First-principles data

| Formula | Space group | Theory | Result |
|---|---|---|---|
| YLuGeAs | #160 | r2SCAN+rVV10 | ρ 7.20 g cm⁻³; formation energy with respect to competing phases 125 meV atom⁻¹; E_coh per atom 5.26 eV atom⁻¹; Fermi-level density of states 0.45 per eV per atom |
| Ag₁₀Mg₃Y₄ | #64 | r²SCAN | ρ 7.14 g cm⁻³; formation energy with respect to competing phases -12 meV atom⁻¹; E_coh per atom 3.26 eV atom⁻¹; Fermi-level density of states 0.53 per eV per atom |
| Ta3B | R-3c | r²SCAN | ρ 14.50 g cm⁻³; E_coh per atom 7.66 eV atom⁻¹; Fermi-level density of states 0.825 per eV per atom |
| SnZrO₄ | #65 | r²SCAN | ρ 6.06 g cm⁻³; formation energy with respect to competing phases 41 meV atom⁻¹; E_coh per atom 6.15 eV atom⁻¹ |